Simulation summary

Within r²SCAN, the (010) face of K₂CuNbSe₄ (No. 70) (t_film = 13.4 Å) is found to have a surface energy γ of 0.23 J m-2.
The (001) face of In₂AlSb₃ (No. 59) (t_film = 10.5 Å) was studied in WC (remark: doubtful: it includes the strain energy of another functional's geometry), where its surface energy γ equals 0.43 J m-2.
The (100) face of Cs₂MgBr₄ (No. 139) (t_film = 5.4 Å) was studied in r²SCAN, where its surface energy γ equals 0.15 J m-2.
Within PET-OMat-S (machine-learned potential), the (100) face of ScHfSn (No. 129) (t_film = 12.5 Å) is found to have a surface energy γ of 1.46 J m-2.
Within GGA-PBEsol, the (100) face of HfTaAu (No. 129) (t_film = 10.3 Å) is found to have a surface energy γ of 2.35 J m-2.
Within r²SCAN, the (100) face of CuIrS₂ (No. 11) (t_film = 11.8 Å) (remark: doubtful: it includes the strain energy of another functional's geometry) is found to have a surface energy γ of 0.69 J m-2.
The (100) face of YbCeSe₃ (No. 63) (t_film = 8.0 Å) was studied in BEEF-vdW (remark: doubtful: it includes the strain energy of another functional's geometry), where its surface energy γ equals 0.70 J m-2.
Within r²SCAN, the (11-20) surface of Ti4AlSiN2 (P-6m2) (4.4 Å film) is found to have a surface energy γ of 2.26 J m-2.
Within HSE, the (100) surface of TaCo3 (I4/mmm) (3.6 Å film) (remark: doubtful: it includes the strain energy of another functional's geometry) is found to have a surface energy γ of 2.00 J m-2.
Within r²SCAN+rVV10, the (001) face of ZrVGe (No. 139) (t_film = 21.6 Å) is found to have a surface energy γ of 2.03 J m-2.
The (100) surface of MnPd2Ga (I4/mmm) (4.0 Å film) was studied in MACE-MPA-0 (machine-learned potential), where its surface energy γ equals 1.22 J m-2.
Within r²SCAN+SOC, the (010) surface of HfZrW2C4 (C2/m) (7.9 Å film) (remark: doubtful: it includes the strain energy of another functional's geometry) is found to have a surface energy γ of 3.03 J m-2.
The (10-10) face of RbMo₃Se₃ (No. 176) (t_film = 8.0 Å) was studied in PET-MAD-S 1.6 (machine-learned potential), where its surface energy γ equals 0.18 J m-2.
Within HSE, the (11-20) surface of IrB3 (P63/mmc) (7.3 Å film) (remark: doubtful: it includes the strain energy of another functional's geometry) is found to have a surface energy γ of 2.09 J m-2.
Within r²SCAN, the (100) face of ordered Zr₀.₇₅Ti₀.₂₅N (No. 139) (t_film = 4.5 Å) is found to have a surface energy γ of 1.53 J m-2.
Within N12, the (001) face of TlPO₃ (No. 14) (t_film = 6.0 Å) (remark: doubtful: it includes the strain energy of another functional's geometry) is found to have a surface energy γ of 0.09 J m-2.
The (11-20) face of Zr₂PbC MAX phase (t_film = 6.7 Å) was studied in HSEsol (remark: doubtful: it includes the strain energy of another functional's geometry), where its surface energy γ equals 2.10 J m-2.
The (11-20) surface of AgAl7 (R-3m) (7.2 Å film) was studied in EAM (force field), where its surface energy γ equals 1.06 J m-2.
The (110) face of Mg₂Zn₃Ga₄ (No. 69) (t_film = 6.6 Å) was studied in HISS (remark: doubtful: it includes the strain energy of another functional's geometry), where its surface energy γ equals 0.74 J m-2.
Within PBEsol+SOC, the (100) surface of TiMnO4 (I-4m2) (5.6 Å film) (remark: doubtful: it includes the strain energy of another functional's geometry) is found to have a surface energy γ of 0.87 J m-2.
Within GGA-PBEsol, the (010) surface of Sr2Ag2ZrS5 (C2/m) (5.8 Å film) is found to have a surface energy γ of 0.85 J m-2.
The (110) surface of ScPtPdIn (F-43m) (4.6 Å film) was studied in MACE-MPA-0 (machine-learned potential), where its surface energy γ equals 0.99 J m-2.
Within AM05, the (100) face of La₂AlSi (No. 11) (t_film = 11.7 Å) (remark: doubtful: it includes the strain energy of another functional's geometry) is found to have a surface energy γ of 1.19 J m-2.
Within rev-vdW-DF2, the (100) face of Nb₂In₅ (No. 127) (t_film = 10.0 Å) (remark: doubtful: it includes the strain energy of another functional's geometry) is found to have a surface energy γ of 1.43 J m-2.